Calculated properties

At the Boltzmann equation in PET-MAD, on a structure that the potential relaxed and DFT didn't level, HfYONS (space group P3m1) (temperature: 300) shows a MLIP-BTE fraction of phonon thermal conductivity arising from intermode tunneling at room temperature of 0.70 %, a relative contribution of four-phonon processes to the scattering of heat-carrying modes at room temperature, from the Boltzmann transport equation with a machine-learned potential of 3.6 %, a κ-weighted median phonon MFP (MLIP, BTE, 300 K) of 34.9 nm, a 300 K lattice thermal conductivity (LTC) along a from the Peierls–Boltzmann equation using a machine-learned potential of 14.47 W/(m K), a b-axis lattice thermal conductivity at room temperature (machine-learned interatomic potential, phonon BTE) of 14.47 W/(m K) and a MLIP-based BTE lattice thermal conductivity along c at room temperature of 7.54 W/(m K).
According to r2SCAN meta-GGA, Au3Cu4 (space group Immm) has a bulk modulus of 159 GPa.
According to r²SCAN+rVV10, with independent particles, In2IrLi (space group Fm-3m) has an optical constant k of the film at 193 nm of 2.87, a refractive index n of the film at 193 nm of 1.89 and a thickness giving an optical density (OD) of 3 at a wavelength of 193 nm of 37 nm.
At the r2SCAN meta-GGA level, TcW3 (space group Fm-3m) shows a bulk modulus of 321 GPa.
According to Meep, on r²SCAN, Re2GeSi (space group P-6m2) has a photomask dense-line image contrast of 96.4 % and a mask-induced best-focus difference between two pitches of 5.0 nm.
At the r2SCAN meta-GGA level, Zn3Pt(221) (space group Pm-3m) shows a surface energy of 1.14 J/m2.
At the HSE06 with independent particles, at long wavelengths level, ZrSrSe3 (space group Pnma) shows a HSE06 independent-particle birefringence in the long-wavelength limit of 0.181 and a static refractive index (HSE06, independent-particle approximation) of 2.80.
According to strained cells' levels (r²SCAN, without spin-orbit coupling), pyrite-type PtP2 (space group Pa-3) (temperature: 600, bands: hse06, carriers: electrons, doping: 21) has an electron DP constant of 4.4 eV.
At the fully quasi-harmonic phonons in HSE06 (with r²SCAN's k-mesh correction) level, calcite-type ScBO3 shows a HSE06 fully quasi-harmonic mean linear CTE at room temperature of 5.2 10⁻⁶/K. Measurements on ScBO3 (R-3c) find a linear thermal expansion coefficient of 9.72 10⁻⁶/K (calcite type, along c, 298 K).
According to r2SCAN meta-GGA, MoVNb2Se6 (space group P63/mcm) has a computed smallest direct band-gap energy Eg,dir of 0.47 eV.
At the HSE06 hybrid DFT level, Nb2O5 (space group C2) shows a computed band gap of 3.28 eV. Experimentally, Nb2O5 (phase not stated) has a band gap of 3.4 eV (approximate).
At the r2SCAN meta-GGA level, Ta2Zr3Hf2ZnO16(20-1) (space group P21) shows a surface energy of 1.35 J/m2.
At the r²SCAN0, of the electrons alone, at long wavelengths level, CaWO4 (space group I41/amd) shows a birefringence δ of 0.060 and an index of refraction of 1.707. Measurements on CaWO4 (I41/a) find a refractive index of 1.92 (at 430 nm). Measurements on CaWO4 (scheelite, I41/a) find a size of the birefringence of 0.016 (at 589 nm, natural).
At the Boltzmann equation in r²SCAN level, Sc2CdO4 (space group Fd-3m) (temperature: 300) shows a directionally averaged lattice thermal conductivity κL at room temperature from the r2SCAN phonon BTE of 13.56 W/(m K), a minimum over directions of the r2SCAN lattice thermal conductivity (LTC) at room temperature of 13.6 W/(m K), a r2SCAN Boltzmann-transport lattice thermal conductivity anisotropy (highest/lowest direction) at room temperature of 1.00, a mean relative spectral width of the phonon modes at room temperature from Boltzmann transport theory at the r²SCAN level of 1.52 % and a Wigner coherence term as a fraction of the total lattice thermal conductivity at room temperature (r2SCAN, Boltzmann transport) of 5.14 %.
At the r²SCAN+rVV10 level, In2LiN2 (space group R-3m) shows a net magnetization of 0.00 μB/atom.
According to r²SCAN+rVV10, alpha-Bi2O5Se has a bulk modulus of 51 GPa.